PtPdNi2Si2 (space group P3m1, #156), (11-20) face, thickness t = 3.9 Å by DFT-PBEsol => work function 4.57 eV
CuO (space group P42/mmc), (101) surface, 10.1 Å film by DFT-PBEsol => work function 5.47 eV; vs measured: CuO (C2/c): work function 5.34 eV (photoemission)
CsCl-type SrCd, (110) face, thickness t = 16.9 Å by WC => work function 2.87 eV
W2Ag (space group Fmmm, #69), (001) face, thickness t = 6.9 Å by DFT (LDA) => work function 5.79 eV
Sn5Ge5H4, free-standing 2D crystal, Cl substituted for the outermost H atoms by DFT-PBE (remark: doubtful) => work function 6.25 eV
molybdenum monophosphide (MoP), slab cut parallel to the (10-10) plane, ca. 8 Å thick by DFT (LDA) => work function 5.02 eV
B20 cobalt monosilicide, (001) face, thickness t = 6.6 Å by DFT-PBEsol => work function 4.65 eV; vs measured: CoSi (P213): work function 4.87 eV (polycrystal)
Hf3Ge2 (space group P4/mbm, #127), (100) face, thickness t = 14.2 Å by DFT-PBEsol => work function 3.94 eV
MoPBr, neutral P vacancy in a sheet, 36-atom cell by DFT-PBE (remark: doubtful) => work function 3.47 eV
Bh CoPt (space group P-6m2, #187), (11-20) face, thickness t = 6.7 Å by DFT-PBE => work function 4.55 eV
hcp Ru (space group P63/mmc), (10-10) surface, 9.4 Å film by RPBE => work function 4.31 eV; vs measured: work function 4.6 eV (single crystal, (10-10) face, recommended from several methods)
YHg (space group Pm-3m), (110) surface, 7.8 Å film by DFT-PBEsol => work function 3.75 eV